Computed values

Formula	Space group	System	Functional	Remark	Result
adsorbate-free Ir(111)	-	reaction AlHMe2 → AlMe2* + H* (dissociative adsorption), 1.02 nm² slab cell	RPBE//r²SCAN+rVV10	r2SCAN+rVV10 missed its lab check on barriers; a higher saddle may lie on the way; other bonds change too; the saddle covers only a later part of the step; the saddle may be that of another motion	reverse reaction barrier 0.20 eV
cyclo[CH(SiI3)CHCHCHCH]* → cyclo[CH(SiI2)CHCHCHCH]* + I* on Si-terminated C54-TiSi2(111)	-	-	r²SCAN+rVV10//rev-vdW-DF2	not checked against measurements	reaction energy at infinite separation of the adsorbed species -0.90 eV
the reaction CpH* → (Cp)* + H* on Si-terminated IrSi(011) (axes b < a < c)	-	-	rev-vdW-DF2	not checked against measurements	reaction energy at infinite separation of the adsorbed species 0.41 eV
Mg substituting for Ru at the Σ3 (112)[1-10] symmetric tilt grain boundary in RuAl with the CsCl structure	-	solute at the most compressed Ru site of the GB, 1 atom per 0.87 nm²	r²SCAN	not checked against measurements; the host has moments that may be an artifact	segregation energy from substitutional solution in the RuAl bulk (negative when the solute is bound) 0.24 eV
Hf0.5Zr0.5O2:Ga (12.5 cat%) in the monoclinic P21/c phase with compensating V_O on 3.12% of sites	-	film constrained in plane to the (111) net of the polar phase, biaxially strained by -2%, own lowest-energy orientation, alloy modeled by one Hf14Zr14Ga4O62 SQS	r²SCAN	not checked against measurements	smallest of the three pseudocubic lattice parameters 5.055 angstrom; second-longest pseudocubic lattice parameter 5.134 angstrom; largest pseudocubic lattice parameter 5.343 angstrom
one Zr atom on free-standing monolayer 1H-TaS2 with one S vacancy in the upper face	-	-	r²SCAN+rVV10 on rev-vdW-DF2 geometries	this method missed its lab check; noisy, as this method makes the sheet falsely magnetic	depth of the deepest binding site below the free-atom energy (positive if bound) 6.34 eV; energy of the transition state for crossing the sheet, with the free atom as zero -4.12 eV; energy of the lowest-energy site referenced to the adatom on the pristine sheet 0.45 eV; relative energy of the pass-through transition state (zero: adatom on pristine sheet) 2.67 eV
polar orthorhombic (Pca21) ZrO2 with La on 6.25% of the cation sites and W on 3.12% of the cation sites	-	stress-free, one quasi-random Zr29La2WO64 cell, single domain, axis 1 the long one and 3 along the polarization as counted from fluorite	r²SCAN+rVV10	not checked against measurements	elastic stiffness coefficient c44 (Voigt notation) 82 GPa; elastic stiffness coefficient c55 (Voigt notation) 77 GPa; elastic stiffness coefficient c66 (Voigt notation) 112 GPa
one Nb atom on free-standing graphene with a divacancy whose 4 rim atoms are replaced by O	-	-	RPBE on r²SCAN+rVV10 geometries	not checked against measurements; a trap on the path costs more to leave; leaving the opening costs more	through-sheet diffusion barrier from where the atom lands 0.24 eV
aqueous conversion of [RuO2F2(OH)]⁻ (trigonal bipyramidal, triplet) to [RuO2F2(OH)]⁻ (trigonal bipyramidal, singlet)	-	-	ωB97M-V/SMD//B3LYP-D4 with no outer waters	not checked against measurements	change in standard Gibbs free energy at 25 °C 5.1 kJ/mol
clean tungsten (110) surface	-	reaction HfCl4 → HfCl3* + Cl*, lateral cell area: 1.13 nm²	RPBE//r²SCAN+rVV10	r2SCAN+rVV10 missed its lab check on barriers	surface reaction barrier starting from the adsorbed state 0.49 eV; E_TS relative to the separated reactants -0.63 eV
amorphous phase of In-Ga-Zn-O with 4:2:3 cation stoichiometry	-	O atom (bonded to 3 In and 1 Zn; 3.21 Å from the defect) at interstitial H (charge +1; as a hydroxyl; nearest metals In at 2.7 Å, Ga at 2.7 Å, In at 2.8 Å, In at 2.8 Å and Ga at 3.2 Å)	r²SCAN	not checked against measurements; a learned potential made the glass; without the cell's charged background, about 0.2 eV higher per unit of positive charge; with the core hole its sign may differ	initial-state O 1s binding energy relative to the average for oxygen in the defect-free film 0.17 eV; initial-state chemical shift of the O 1s XPS binding energy from the same atom's defect-free value -0.13 eV
monoclinic HfO2	P21/c	C on O's site next to C on O's site, charge -1, spin 1/2, on the O site with 4 Hf at a mean 2.20 Å and the O site with 3 Hf at a mean 2.08 Å, about C1 symmetry, nucleus: Hf with 5 O at 2.03 to 2.21 Å and 2 C at 2.14 to 2.17 Å, 2.14 Å from the atom with the most spin	r²SCAN on HSE06 geometries	-	Voronoi spin population of the atom 0.009 electrons